First-principles data

* a-SiO2 with an OH site density of 4.1 sites/nm², reaction O-H* + Mo(NtBu)2(NMe2)2 → O-Mo(NtBu)2(NMe2)* + HNMe2 (Mo(NtBu)2(NMe2)2 = bis(tert-butylimido)bis(dimethylamido)molybdenum) at a full inhibitor layer of butylphosphonic acid (bound by BuPO3H2 + OH* → PC4H10O3* + H2O; 3.4 per nm²), 1.45 nm² cell: optB88-vdW//r²SCAN+rVV10 (remark: not checked against measurements; from a constrained structure, not a true saddle; one patch of a glass that a learned potential made; the slab has a lower form) ΔE_TS (vs. separated reactants) 3.66 eV, activation barrier from the adsorbed state 5.01 eV
* bare Ru(0001), reaction Ru(tmm)(CO)3 → C7H5O3Ru* + H* (by C-H scission; Ru(tmm)(CO)3 = tricarbonyl(trimethylenemethane)ruthenium) at a full inhibitor layer of pivalic acid (bound by tBuCOOH → C5H9O2* + ½ H2; 3.8 per nm²), less one molecule per cell,, 1.57 nm² cell: r²SCAN+rVV10 (remark: not checked against measurements; the inhibitors move aside, over an unknown barrier; the top may be a constrained point on the way into the layer) ΔE_TS (vs. separated reactants) -0.14 eV, inhibitor-induced shift in transition-state energy (inhibited minus uninhibited surface, each at its best site) 3.49 eV